Relaxed structures from a DFT study of Mg on C's site next to a vacancy of C in C (Fd-3m)

They can include metastable forms and reference structures, such as a clean host or a free molecule. Learned potentials proposed many of the starting structures, and made any amorphous part.

A periodic cell (C254Mg, net moment 4 μB), relaxed in r2SCAN:
255
Lattice="-7.1201 7.1201 7.1201 7.1201 -7.1201 7.1201 7.1201 7.1201 -7.1201" pbc="T T T"
C 6.229 6.23 -6.23
C 7.119 5.341 -5.34
C 5.34 7.12 -5.34
C 6.229 4.451 -4.45
C 4.45 6.231 -4.45
C 3.56 3.56 -3.561
C 7.118 3.561 -3.56
C 5.339 5.34 -3.561
C 3.562 7.123 -3.56
C 2.671 2.67 -2.67
C 6.228 2.67 -2.671
C 9.777 2.677 -2.662
C 4.45 4.449 -2.672
C 8.005 4.452 -2.669
C 2.674 6.233 -2.671
C 6.228 6.231 -2.671
C 4.45 8.011 -2.671
C 2.669 9.791 -2.67
C 3.559 1.78 -1.78
C 7.117 1.781 -1.779
C 10.672 1.774 -1.767
C 1.784 3.562 -1.778
C 5.339 3.558 -1.782
C 8.884 3.562 -1.765
C 3.561 5.338 -1.784
C 7.117 5.341 -1.781
C 5.339 7.12 -1.782
C 3.559 8.901 -1.782
C 2.67 0.891 -0.889
C 6.228 0.891 -0.891
C 9.775 0.889 -0.874
C 0.902 2.67 -0.877
C 4.449 2.67 -0.89
C 8.001 2.67 -0.883
C 2.672 4.45 -0.89
C 6.228 4.446 -0.893
C 0.89 6.233 -0.889
C 4.45 6.223 -0.898
C 2.667 8.009 -0.895
C 3.559 0.001 -0.001
C 7.119 0.003 0
C 10.678 -0.001 0.005
C 1.785 1.781 0.006
C 5.338 1.78 0
C 8.892 1.781 0.008
C 0.001 3.562 0.005
C 3.56 3.559 0.001
C 7.115 3.559 0.003
C 1.778 5.338 -0.001
C 5.339 5.332 -0.007
C 3.557 7.106 -0.015
C 1.766 8.901 -0.013
C 2.67 -0.891 0.891
C 6.23 -0.885 0.888
C 9.79 -0.89 0.893
C 0.89 0.89 0.891
C 4.449 0.891 0.89
C 8.006 0.892 0.894
C 11.569 0.89 0.892
C -0.891 2.67 0.892
C 2.672 2.67 0.893
C 6.227 2.67 0.892
C 9.789 2.67 0.893
C 0.889 4.45 0.893
C 4.449 4.448 0.889
C 8.009 4.448 0.891
C -0.892 6.233 0.894
C 2.667 6.226 0.888
C 6.231 6.215 0.875
C 0.885 8.009 0.888
C 4.443 8.003 0.878
C -0.891 9.791 0.89
C 2.666 9.785 0.886
C 0.891 11.569 0.891
C 3.468 8.821 1.689
C 3.562 -1.78 1.783
C 7.134 -1.764 1.778
C 10.681 -1.78 1.781
C 1.779 0.001 1.78
C 5.339 0.002 1.78
C 8.902 0.005 1.782
C -0.001 1.78 1.78
C 3.56 1.78 1.781
C 7.117 1.781 1.783
C 10.68 1.781 1.781
C -1.781 3.56 1.781
C 1.78 3.559 1.781
C 5.339 3.56 1.781
C 8.9 3.559 1.781
C -0.005 5.338 1.782
C 3.559 5.338 1.78
C 7.121 5.336 1.779
C -1.781 7.123 1.782
C 1.764 7.106 1.778
C 5.346 7.108 1.773
C -0.003 8.901 1.78
C -1.781 10.679 1.781
C 1.78 10.678 1.783
C 2.666 -2.666 2.676
C 6.237 -2.657 2.664
C 9.792 -2.669 2.67
C 0.884 -0.884 2.67
C 4.449 -0.888 2.67
C 8.017 -0.881 2.67
C -0.892 0.892 2.67
C 2.669 0.891 2.67
C 6.228 0.891 2.671
C 9.791 0.893 2.671
C -2.671 2.67 2.671
C 0.889 2.67 2.67
C 4.45 2.67 2.67
C 8.009 2.671 2.671
C -0.893 4.449 2.671
C 2.668 4.448 2.67
C 6.229 4.449 2.67
C -2.671 6.231 2.671
C 0.881 6.223 2.67
C 4.45 6.226 2.671
C -0.892 8.011 2.671
C 2.657 8.003 2.664
C -2.67 9.79 2.67
C 0.888 9.791 2.67
C 7.132 -3.552 3.567
C 3.469 -3.469 3.639
C 1.766 -1.766 3.56
C 5.338 -1.775 3.559
C 8.907 -1.772 3.56
C -0.004 0.004 3.559
C 3.559 0.002 3.56
C 7.12 0.003 3.56
C -1.781 1.781 3.56
C 1.779 1.78 3.559
C 5.339 1.781 3.56
C 8.9 1.781 3.56
C -3.56 3.559 3.56
C -0.003 3.558 3.56
C 3.56 3.56 3.559
C 7.119 3.56 3.56
C -1.782 5.34 3.56
C 1.772 5.332 3.56
C 5.34 5.339 3.561
C -3.561 7.12 3.56
C -0.003 7.12 3.56
C 3.552 7.108 3.567
C -1.781 8.901 3.56
C 1.774 8.902 3.559
C 0.889 0.891 4.449
C 4.45 0.891 4.449
C 8.009 0.892 4.449
C -0.892 2.67 4.449
C 2.671 2.67 4.448
C 6.228 2.671 4.449
C 0.886 4.446 4.449
C -2.671 4.451 4.45
C -0.892 6.231 4.449
C 6.227 6.231 4.448
C -2.671 8.012 4.449
C 6.32 -4.37 4.541
C 4.443 -2.657 4.458
C 8.025 -2.655 4.452
C 2.667 -0.885 4.451
C 6.229 -0.887 4.45
C 4.449 4.449 4.45
C 8.01 4.45 4.45
C -4.45 6.23 4.45
C 2.654 6.215 4.452
C 4.37 7.92 4.541
C 0.887 8.01 4.45
C 7.123 -5.334 5.344
C 7.121 -1.775 5.342
C 1.779 0.003 5.339
C 5.339 0.003 5.341
C 8.899 0.001 5.338
C 0 1.781 5.338
C 3.562 1.781 5.338
C 7.116 1.781 5.337
C -1.781 3.561 5.338
C 1.782 3.559 5.336
C 5.34 3.56 5.34
C 8.899 3.56 5.34
C -3.561 5.341 5.34
C -0.001 5.341 5.338
C 3.558 5.336 5.342
C 7.118 5.342 5.339
C -1.782 7.124 5.337
C 1.774 7.119 5.342
C 5.333 7.117 5.344
C 5.346 -3.552 5.353
C 3.557 -1.764 5.355
C 6.227 -6.227 6.23
C 4.45 -4.451 6.235
C 2.667 -2.668 6.235
C 6.231 -2.655 6.246
C 0.89 -0.89 6.228
C 4.45 -0.881 6.238
C -0.891 0.89 6.228
C 2.674 0.892 6.227
C 6.228 0.892 6.229
C -2.671 2.671 6.229
C 0.897 2.67 6.222
C 4.45 2.671 6.23
C 8.004 2.67 6.225
C -4.45 4.449 6.232
C 2.67 4.448 6.23
C -0.89 4.452 6.225
C 6.229 4.45 6.231
C -2.671 6.236 6.225
C 0.887 6.23 6.231
C 4.449 6.217 6.243
C 7.118 -7.118 7.119
C 5.34 -5.34 7.121
C 3.559 -3.559 7.122
C 1.778 -1.779 7.123
C 5.339 -1.772 7.128
C 0.001 -0.001 7.115
C 3.561 0.005 7.123
C 7.117 0.001 7.12
C -1.782 1.782 7.115
C 1.787 1.781 7.113
C 5.339 1.781 7.12
C -3.558 3.558 7.121
C 0.014 3.562 7.105
C 3.56 3.56 7.121
C 7.119 3.56 7.12
C -5.34 5.34 7.121
C 1.782 5.341 7.119
C 5.339 5.335 7.126
C -1.781 5.354 7.107
C 4.449 -2.669 8.013
C 2.672 -0.89 8.011
C 0.905 0.889 7.995
C 4.45 0.893 8.012
C -0.883 2.677 7.998
C 2.672 2.67 8.009
C 4.45 4.447 8.013
C -2.665 4.454 8.007
C 0.894 4.452 8.008
C -1.702 3.651 8.81
C 3.56 -1.78 8.901
C 1.784 -0.001 8.899
C 0.012 1.774 8.893
C 3.56 1.781 8.901
C 1.781 3.561 8.9
C -0.8 0.8 9.711
C 2.672 -2.673 9.791
C 0.902 -0.903 9.79
C 2.671 0.89 9.79
C 0.894 2.669 9.791
Mg -2.226 2.225 10.235
C 1.785 -1.785 10.68
C 0.003 -0.003 10.674
C 1.78 1.78 10.681
C 0.889 0.893 11.568
C 1.778 0.002 12.459
C 0.889 -0.889 13.35

A periodic cell (C254Mg, net moment 4 μB), relaxed in HSE06:
255
Lattice="-7.0907 7.0907 7.0907 7.0907 -7.0907 7.0907 7.0907 7.0907 -7.0907" pbc="T T T"
C 6.203 6.204 -6.203
C 7.089 5.319 -5.317
C 5.317 7.091 -5.317
C 6.203 4.432 -4.431
C 4.431 6.205 -4.431
C 3.545 3.545 -3.546
C 7.088 3.545 -3.545
C 5.317 5.318 -3.546
C 3.547 7.093 -3.545
C 2.66 2.659 -2.658
C 6.202 2.658 -2.659
C 9.735 2.664 -2.65
C 4.431 4.43 -2.661
C 7.971 4.433 -2.658
C 2.662 6.207 -2.66
C 6.202 6.205 -2.66
C 4.431 7.978 -2.66
C 2.658 9.75 -2.659
C 3.544 1.772 -1.772
C 7.087 1.773 -1.771
C 10.626 1.767 -1.759
C 1.776 3.546 -1.771
C 5.316 3.543 -1.774
C 8.847 3.547 -1.758
C 3.546 5.315 -1.777
C 7.087 5.318 -1.773
C 5.317 7.09 -1.775
C 3.544 8.863 -1.774
C 2.658 0.886 -0.885
C 6.202 0.887 -0.887
C 9.734 0.885 -0.871
C 0.898 2.659 -0.873
C 4.431 2.658 -0.886
C 7.968 2.659 -0.878
C 2.66 4.431 -0.886
C 6.202 4.427 -0.889
C 0.886 6.207 -0.885
C 4.431 6.197 -0.894
C 2.656 7.976 -0.89
C 3.544 0.001 0
C 7.089 0.002 0
C 10.634 -0.002 0.005
C 1.777 1.773 0.006
C 5.316 1.773 0.001
C 8.855 1.773 0.009
C 0.001 3.546 0.005
C 3.545 3.544 0.001
C 7.085 3.544 0.003
C 1.771 5.316 0
C 5.317 5.31 -0.007
C 3.543 7.076 -0.015
C 1.759 8.864 -0.012
C 2.659 -0.887 0.888
C 6.204 -0.882 0.885
C 9.749 -0.886 0.889
C 0.886 0.886 0.887
C 4.43 0.887 0.887
C 7.973 0.888 0.891
C 11.521 0.886 0.888
C -0.887 2.659 0.888
C 2.661 2.658 0.89
C 6.201 2.659 0.889
C 9.748 2.659 0.889
C 0.885 4.431 0.889
C 4.431 4.429 0.886
C 7.976 4.429 0.887
C -0.889 6.207 0.891
C 2.656 6.2 0.885
C 6.205 6.189 0.872
C 0.881 7.976 0.885
C 4.425 7.968 0.873
C -0.888 9.75 0.887
C 2.652 9.746 0.881
C 0.886 11.522 0.888
C 3.453 8.784 1.682
C 3.546 -1.773 1.775
C 7.104 -1.757 1.771
C 10.636 -1.773 1.774
C 1.771 0.001 1.773
C 5.317 0.002 1.773
C 8.865 0.004 1.774
C -0.001 1.772 1.773
C 3.546 1.773 1.774
C 7.088 1.773 1.776
C 10.636 1.773 1.774
C -1.775 3.545 1.774
C 1.772 3.544 1.774
C 5.316 3.544 1.774
C 8.863 3.544 1.774
C -0.006 5.315 1.774
C 3.544 5.316 1.773
C 7.091 5.313 1.772
C -1.774 7.093 1.776
C 1.756 7.076 1.771
C 5.322 7.077 1.765
C -0.003 8.863 1.773
C -1.774 10.635 1.774
C 1.772 10.634 1.775
C 2.652 -2.653 2.663
C 9.751 -2.658 2.66
C 6.212 -2.646 2.654
C 0.879 -0.881 2.66
C 4.43 -0.885 2.659
C 7.983 -0.878 2.66
C -0.889 0.888 2.659
C 2.658 0.887 2.659
C 6.202 0.887 2.66
C 9.751 0.889 2.66
C -2.66 2.659 2.66
C 0.885 2.658 2.659
C 4.431 2.658 2.66
C 7.976 2.659 2.66
C -0.89 4.43 2.66
C 2.657 4.429 2.66
C 6.203 4.43 2.66
C -2.66 6.205 2.66
C 0.877 6.197 2.66
C 4.431 6.199 2.66
C -0.888 7.978 2.66
C 2.644 7.968 2.654
C -2.66 9.749 2.66
C 0.884 9.75 2.659
C 1.759 -1.76 3.545
C 5.316 -1.768 3.545
C 8.87 -1.765 3.545
C -0.004 0.003 3.545
C 3.544 0.002 3.546
C 7.09 0.003 3.546
C -1.774 1.773 3.545
C 1.772 1.773 3.545
C 5.317 1.773 3.546
C 8.863 1.774 3.546
C -3.545 3.544 3.546
C -0.003 3.543 3.545
C 3.545 3.544 3.545
C 7.09 3.545 3.546
C -1.775 5.318 3.546
C 1.764 5.31 3.545
C 5.317 5.317 3.546
C -3.546 7.091 3.546
C -0.004 7.09 3.546
C -1.774 8.864 3.545
C 1.766 8.864 3.545
C 3.453 -3.454 3.625
C 7.103 -3.537 3.551
C 3.536 7.077 3.551
C 4.425 -2.646 4.441
C 7.991 -2.645 4.434
C 2.656 -0.882 4.433
C 6.204 -0.884 4.433
C 0.885 0.887 4.431
C 4.431 0.887 4.431
C 7.975 0.888 4.431
C -0.888 2.658 4.431
C 2.66 2.659 4.43
C 6.202 2.659 4.431
C -2.66 4.432 4.432
C 0.882 4.427 4.431
C 4.431 4.43 4.432
C 7.977 4.431 4.432
C -4.432 6.204 4.432
C -0.889 6.205 4.431
C 2.643 6.189 4.434
C 6.201 6.204 4.43
C -2.66 7.978 4.431
C 0.883 7.977 4.432
C 6.295 -4.353 4.524
C 4.352 7.886 4.524
C 7.095 -5.314 5.324
C 5.322 -3.537 5.332
C 3.542 -1.757 5.333
C 7.091 -1.768 5.32
C 1.772 0.002 5.318
C 5.317 0.003 5.319
C 8.862 0.001 5.316
C 0 1.773 5.316
C 3.547 1.773 5.317
C 7.086 1.774 5.315
C -1.774 3.545 5.317
C 1.775 3.544 5.314
C 5.317 3.545 5.319
C 8.862 3.545 5.318
C -3.546 5.319 5.318
C -0.002 5.318 5.316
C 3.543 5.313 5.32
C 7.089 5.319 5.318
C -1.775 7.094 5.315
C 1.767 7.089 5.32
C 5.313 7.085 5.324
C 6.201 -6.203 6.205
C 4.431 -4.433 6.21
C 2.656 -2.657 6.21
C 6.205 -2.645 6.22
C 0.886 -0.887 6.202
C 4.431 -0.878 6.212
C -0.887 0.886 6.202
C 2.662 0.888 6.202
C 6.202 0.888 6.204
C -2.661 2.659 6.204
C 0.893 2.659 6.197
C 4.431 2.659 6.205
C 7.97 2.659 6.199
C -4.432 4.431 6.206
C -0.887 4.433 6.2
C 2.659 4.429 6.205
C 6.203 4.431 6.206
C -2.66 6.21 6.199
C 0.883 6.204 6.206
C 4.431 6.191 6.218
C 7.089 -7.09 7.09
C 5.317 -5.318 7.092
C 3.544 -3.545 7.094
C 1.771 -1.772 7.094
C 5.316 -1.765 7.099
C 0.001 -0.002 7.086
C 3.546 0.004 7.094
C 7.087 0.001 7.091
C -1.775 1.774 7.086
C 1.78 1.773 7.084
C 5.317 1.774 7.092
C -3.545 3.543 7.091
C 0.013 3.547 7.076
C 3.545 3.544 7.092
C 7.089 3.545 7.091
C -5.319 5.318 7.092
C -1.774 5.331 7.078
C 1.774 5.319 7.09
C 5.317 5.312 7.097
C 4.431 -2.658 7.98
C 2.66 -0.886 7.978
C 0.9 0.885 7.963
C 4.431 0.889 7.98
C -0.879 2.664 7.964
C 2.66 2.659 7.977
C -2.656 4.437 7.972
C 0.89 4.434 7.976
C 4.431 4.429 7.981
C -1.695 3.637 8.772
C 3.545 -1.773 8.865
C 1.776 -0.002 8.863
C 0.012 1.767 8.855
C 3.545 1.773 8.865
C 1.774 3.546 8.864
C -0.796 0.795 9.671
C 2.661 -2.662 9.751
C 0.898 -0.899 9.751
C 2.66 0.886 9.75
C 0.89 2.658 9.751
Mg -2.217 2.216 10.193
C 1.777 -1.779 10.636
C 0.004 -0.006 10.633
C 1.773 1.772 10.637
C 0.885 0.888 11.521
C 1.771 0.001 12.408
C 0.885 -0.886 13.295

A periodic cell (C254Mg), relaxed in HSE06:
255
Lattice="-7.0907 7.0907 7.0907 7.0907 -7.0907 7.0907 7.0907 7.0907 -7.0907" pbc="T T T"
C 6.202 6.206 -6.203
C 7.09 5.318 -5.318
C 5.316 7.094 -5.315
C 9.748 4.431 -4.432
C 4.435 6.2 -4.426
C 3.545 3.544 -3.545
C 5.33 5.306 -3.545
C 3.634 7.001 -3.463
C 4.433 4.427 -2.658
C 7.977 4.431 -2.66
C 6.208 6.203 -2.658
C 2.663 6.191 -2.648
C 4.445 7.973 -2.648
C 2.74 9.839 -2.57
C 10.635 1.773 -1.774
C 1.772 3.543 -1.771
C 5.317 3.543 -1.773
C 8.863 3.546 -1.775
C 3.546 5.302 -1.757
C 7.093 5.318 -1.773
C 1.768 7.08 -1.759
C 5.333 7.089 -1.757
C 3.555 8.868 -1.759
C 1.778 10.64 -1.768
C 2.657 0.886 -0.886
C 9.749 0.886 -0.887
C 0.887 2.658 -0.887
C 4.427 2.658 -0.889
C 7.976 2.66 -0.889
C 2.658 4.423 -0.878
C 6.203 4.433 -0.889
C 0.884 6.189 -0.87
C 4.433 6.202 -0.881
C 2.658 7.977 -0.881
C 0.889 9.747 -0.887
C 0 0 0
C 3.543 0.001 0.001
C 10.633 0.003 0.001
C 1.772 1.772 0.001
C 5.309 1.772 -0.008
C 8.863 1.773 -0.005
C 0.002 3.545 0
C 3.543 3.541 0.003
C 7.088 3.547 -0.005
C 1.773 5.31 0.009
C 5.318 5.317 0.003
C -0.002 7.09 0.005
C 3.545 7.09 0.003
C 1.772 8.863 0.001
C 0.001 10.635 -0.001
C 2.657 -0.884 0.889
C 0.886 0.886 0.887
C 4.428 0.886 0.885
C 7.966 0.882 0.873
C 11.526 0.892 0.882
C -0.882 2.66 0.885
C 2.658 2.656 0.889
C 6.188 2.661 0.872
C 9.753 2.67 0.873
C 0.887 4.428 0.891
C 4.429 4.432 0.887
C 7.975 4.448 0.872
C -0.887 6.205 0.889
C 2.658 6.203 0.889
C 6.204 6.207 0.887
C 0.886 7.977 0.888
C 4.432 7.977 0.889
C -0.887 9.75 0.887
C 2.658 9.75 0.888
C 0.886 11.523 0.887
C 8.781 -0.089 1.684
C 10.725 1.854 1.684
C 3.543 -1.772 1.774
C 10.633 -1.772 1.776
C 1.772 0.001 1.774
C 5.315 -0.001 1.772
C 0.001 1.773 1.773
C 3.544 1.772 1.774
C 7.076 1.777 1.762
C 1.773 3.543 1.776
C 5.313 3.547 1.772
C -1.757 3.56 1.771
C 8.859 3.559 1.762
C 0.004 5.321 1.774
C 3.544 5.319 1.774
C 7.089 5.323 1.772
C -1.774 7.092 1.774
C 1.773 7.091 1.774
C 5.317 7.092 1.774
C -0.001 8.864 1.773
C 3.544 8.863 1.774
C -1.773 10.636 1.773
C 1.772 10.636 1.773
C 7.887 2.748 2.577
C 9.749 -2.66 2.659
C 0.886 -0.886 2.659
C 4.428 -0.887 2.659
C 7.966 -0.9 2.655
C -0.886 0.886 2.659
C 2.658 0.887 2.66
C 6.199 0.886 2.659
C -2.646 2.67 2.655
C 0.887 2.658 2.66
C 4.43 2.659 2.659
C -0.878 4.44 2.66
C 2.659 4.431 2.66
C 6.191 4.444 2.659
C -2.659 6.207 2.659
C 0.888 6.207 2.66
C 4.428 6.207 2.66
C -0.887 7.978 2.659
C 2.658 7.977 2.66
C -2.66 9.75 2.659
C 0.887 9.749 2.659
C 4.429 9.747 2.66
C -0.882 11.517 2.659
Mg 9.306 1.329 3.103
C 1.772 -1.772 3.545
C 5.309 -1.781 3.545
C 8.863 -1.777 3.546
C 0.001 0 3.546
C 3.544 0.001 3.545
C 7.076 -0.011 3.55
C -1.769 1.773 3.546
C 1.773 1.772 3.545
C 5.317 1.773 3.546
C 0.002 3.546 3.546
C 3.545 3.545 3.546
C 7.086 3.549 3.54
C -3.535 3.559 3.55
C -1.765 5.327 3.545
C 1.773 5.318 3.546
C 5.312 5.323 3.546
C 0.002 7.093 3.545
C 3.544 7.092 3.546
C -1.774 8.864 3.545
C 1.772 8.863 3.545
C 5.317 8.862 3.546
C 0.002 10.633 3.545
C 3.542 10.634 3.545
C 4.426 -2.662 4.431
C 7.976 -2.662 4.433
C 2.658 -0.884 4.429
C 6.188 -0.901 4.434
C 0.887 0.887 4.431
C 4.43 0.886 4.432
C -0.884 2.66 4.433
C 2.659 2.658 4.431
C 6.205 2.656 4.429
C -2.645 4.448 4.434
C 0.887 4.431 4.431
C 4.431 4.432 4.432
C 7.979 4.431 4.429
C -4.432 6.206 4.432
C -0.884 6.209 4.431
C 2.659 6.204 4.432
C 6.203 6.205 4.432
C -2.662 7.978 4.429
C 0.887 7.978 4.431
C 4.431 7.977 4.432
C -0.886 9.749 4.431
C 2.658 9.749 4.431
C 7.887 0.804 4.521
C 5.317 -3.546 5.316
C 3.543 -1.77 5.314
C 7.088 -1.778 5.32
C 1.773 0.003 5.316
C 5.313 -0.001 5.32
C 0.002 1.773 5.319
C 3.545 1.773 5.318
C 7.086 1.767 5.322
C -1.768 3.547 5.32
C 1.773 3.542 5.315
C 5.319 3.544 5.317
C -3.545 5.323 5.32
C 0 5.318 5.316
C 3.545 5.318 5.318
C 7.091 5.316 5.317
C -5.319 7.091 5.318
C -1.776 7.092 5.314
C 1.772 7.091 5.317
C 5.318 7.091 5.318
C -3.549 8.863 5.316
C -0.002 8.863 5.316
C 4.433 -4.431 6.2
C 2.658 -2.651 6.196
C 6.203 -2.662 6.206
C 0.887 -0.882 6.201
C 4.429 -0.886 6.205
C -0.878 0.887 6.213
C 2.659 0.887 6.204
C 6.191 0.886 6.217
C -2.645 2.661 6.221
C 0.887 2.658 6.204
C 4.431 2.659 6.205
C -4.432 4.444 6.217
C -0.884 4.433 6.206
C 2.658 4.426 6.199
C 6.204 4.431 6.204
C -6.205 6.205 6.205
C -2.66 6.207 6.205
C 0.885 6.203 6.2
C 4.43 6.206 6.206
C -0.895 7.978 6.196
C 5.33 -5.318 7.079
C 3.546 -3.53 7.075
C 1.773 -1.764 7.083
C 5.318 -1.77 7.09
C 0.004 0.001 7.094
C 3.544 0.001 7.091
C -1.765 1.772 7.1
C 1.773 1.773 7.091
C 5.312 1.773 7.096
C -3.545 3.547 7.096
C 0 3.543 7.091
C 3.545 3.545 7.09
C -5.319 5.323 7.096
C -1.776 5.317 7.09
C 1.772 5.306 7.079
C 5.317 5.319 7.092
C -0.016 7.089 7.075
C 4.433 -2.654 7.975
C 2.658 -0.884 7.976
C 0.888 0.887 7.98
C 4.428 0.887 7.98
C -0.884 2.658 7.982
C 2.659 2.659 7.977
C -2.66 4.432 7.98
C 0.885 4.427 7.976
C 4.43 4.433 7.979
C -0.892 6.202 7.975
C 2.653 6.2 7.973
C 3.545 -1.77 8.863
C 1.773 0.001 8.864
C 0.002 1.772 8.866
C 3.544 1.773 8.865
C -1.776 3.541 8.865
C 1.772 3.544 8.864
C -0.016 5.302 8.862
C 2.658 -2.654 9.75
C 0.886 -0.885 9.75
C -0.887 0.886 9.751
C 2.658 0.887 9.75
C 0.887 2.658 9.751
C -0.895 4.423 9.751
C 1.772 -1.772 10.636
C -0.001 0 10.637
C 3.544 0.001 10.635
C 1.772 1.772 10.636
C -0.002 3.543 10.636
C 0.887 0.886 11.522
C -0.886 2.658 11.522
C 2.658 2.658 11.522
C 0.002 1.772 12.406
C -0.882 0.886 13.29
